DFT results

1. low-density amorphous structure of InGaZnO4 at 4.75 grams per cubic centimetre, O atom (bonded to 1 In, 1 Ga and 1 Zn; 2.61 Å from the defect) at an O vacancy holding one H (charge -1; as H on metal; the missing O was bonded to 2 In and 1 Ga; nearest metals Ga at 1.9 Å, In at 2.0 Å, In at 2.2 Å, Zn at 3.3 Å and Zn at 3.4 Å): r2SCAN (remark: such values missed their lab check; a learned potential made the glass; the structure isn't a minimum in HSE06; metals trap two of the electrons, and in HSE06 such forms are almost never as stable as charge +1) ¹⁷O NMR quadrupolar coupling parameter C_Q 5.06 MHz, η_Q 0.53